DFT results

Within r2SCAN+rVV10, Cr(NH3)4O(OH)·2H2O in Cm is found to have a ΔE_f of -0.73 eV/atom.
niobium vanadium nitride (NbVN2) in P63/mmc was studied in DFT-r2SCAN (remark: the magnetic order is undecided), where its largest site-resolved magnetic moment equals 1.42 μB, its net magnetization equals 0.00 T and its Fermi-level spin polarization magnitude equals 0.00 %.
Within r2SCAN+rVV10, magnesium arsenide (Mg3As2) in P63/mmc is found to have a net magnetization of 0.00 Bohr magnetons per atom.
Within DFT-r2SCAN, Ti3Ta3Mn6Ge5Si in Amm2 is found to have a V/N of 15.0 Å³/atom.
The (311) surface of MnCoB in Pmma was studied in DFT-r2SCAN, where its surface energy γ equals 2.68 J m⁻².
Within DFT-r2SCAN, barium strontium arsenide (BaSr5As3) in Fmmm is found to have a V/N of 34.0 Å³/atom.
ZnW2O5 in P3m1 was studied in DFT-r2SCAN, where its V/N equals 11.1 Å³/atom.
Within PBEsol+DMFT at 600 K with a fixed double counting, the Fe-Ga-Al compound Fe3GaAl2 in Pmmm is found to have a magnetic-ion contribution to the states at the poorer edge of the DMFT gap (0 if there is no gap or a wide band sets it) of 0.00 % and an average long-lived magnetic moment of the Fe atoms from DMFT of 1.35 μB.